Calculated properties

Crystal	Symmetry	System	Theory	Remark	Result
SnGeSi2O8	C2, #5	-	r2SCAN meta-GGA	-	hole mass (harmonic mean over directions) 3.433 m_e; energy of mixing from GeSiO4 and SnSiO4 in the C2221 structure 0.705 meV/atom
Hf4Sn2SiGeO16	P-4m2	-	DFT (PBE)	doubtful	hole mass (harmonic mean over directions) 1.514 m_e
Al6NP2As3	Cm	-	r²SCAN+D3(BJ)	-	hole mass (harmonic mean over directions) 0.402 m_e
Al4GeO8	C2/m, #12	-	LAK	-	hole mass (harmonic mean over directions) 4.814 m_e
ordered In0.5Al0.5N	Cm, #8	-	DFT (PBEsol)	doubtful	hole mass (harmonic mean over directions) 0.469 m_e
Sr3ZrHfSnO9	Amm2	-	r2SCAN meta-GGA	doubtful	hole mass (harmonic mean over directions) 1.198 m_e
ZrAl2O5	Cmcm, #63	-	DFT (PBE)	-	hole mass (harmonic mean over directions) 1.156 m_e
NbBiO4	Pmn21, #31	-	DFT-LDA	-	hole mass (harmonic mean over directions) 1.512 m_e
ZnSnSe2	R3m, #160	2D sheet, 1 layer	rev-vdW-DF2	-	hole mass (harmonic mean over directions) 0.229 m_e
HfNiO3	R-3, #148	-	LDA+U	-	hole mass (harmonic mean over directions) 1.440 m_e; largest spin moment on one atom 1.731 μB
GeSb2Se2Te2	R3m, #160	-	rSCAN	-	hole mass (harmonic mean over directions) 0.244 m_e
HfSiC2	R3m, #160	-	DFT (PBE)	doubtful	hole mass (harmonic mean over directions) 1.255 m_e
Ti2N2ClBr	R3m, #160	-	PBE+D3(BJ)	-	hole mass (harmonic mean over directions) 0.968 m_e
Mo2W2S2Te5Se	Pm, #6	-	PBE+D3(BJ)	-	hole mass (harmonic mean over directions) 1.503 m_e; energy of mixing from WMoSSe3 and WMoSTe3 in the Pmn21 structure -6.454 meV/atom
In5NP3As	Imm2, #44	-	r²SCAN+D3(BJ)	doubtful: the gap is so narrow that the bands may be inverted	hole mass (harmonic mean over directions) 0.078 m_e
GaInLi2O4	P-3m1, #164	-	DFT (PBE)	doubtful	hole mass (harmonic mean over directions) 1.429 m_e